DFT results

Formula  System  Method  Remark  Result
free-standing (110) slab of tetragonal (P42/nmc) ZrO2 with 2 cation layers  indexed on a 3.6 × 3.6 × 5.2 Å cell, with 2 H2O taken up on each face per 26 Å² cell  PBEsol on r2SCAN+rVV10 geometries  the same calculation in r2SCAN+rVV10 missed its lab check  surface energy γ (mean of both faces, relative to the crystal and free H2O at 0 K) -0.28 J/m^2
antipolar Pbca Hf0.5Zr0.5O2 (100) slab in vacuum (6 cation layers)  indexed on a 10.0 × 5.2 × 5.1 Å cell, Hf and Zr in alternate planes, in-plane lattice relaxed, with areas as cut, bare  LDA on r2SCAN+rVV10 geometries  not checked against measurements  surface energy γ (mean of both faces) 2.05 J/m^2; total energy relative to the bulk m-phase (P21/c) 593.0 meV per cation; relative energy of the parent bulk polymorph, referenced to bulk monoclinic P21/c 26.8 meV per cation; absolute difference in E_vac between the top and bottom surfaces 0.00 eV
M-phase (P21/c) HfO2 (110) film with 10 layers of metal ions and vacuum on both sides  bare  PBEsol on r2SCAN+rVV10 geometries  not checked against measurements  surface energy γ (mean of both faces) 1.53 J/m^2; total energy relative to the bulk m-phase (P21/c) 362.2 meV per cation; absolute difference in E_vac between the top and bottom surfaces 0.00 eV
isolated slab of 6 cation layers cleaved from bulk rutile TiO2 (P42/mnm) along the (101) plane  2×1 cell, with 2 HF taken up on each face per 50 Å² cell  LDA on r2SCAN+rVV10 geometries  not checked against measurements  surface energy γ (mean of both faces, relative to the crystal and free HF at 0 K) -0.01 J/m^2; mean HF uptake energy per molecule, relative to the adsorbate-free film (negative if downhill) -2.151 eV
a free-standing (01-12) film of 8 cation layers cut from α (corundum, R-3c) Ga2O3  indexed on a 5.0 × 5.0 × 13.4 Å cell, with 1 HF taken up on each face per 27 Å² cell  LDA on r2SCAN+rVV10 geometries  not checked against measurements  surface energy γ (mean of both faces, relative to the crystal and free HF at 0 K) 0.42 J/m^2; energy relative to the bulk β (C2/m) phase and free HF at 0 K 80.4 meV per cation; energy of the crystal that it was cut from relative to the bulk β (C2/m) phase -6.1 meV per cation; mean HF uptake energy per molecule, relative to the adsorbate-free film (negative if downhill) -1.959 eV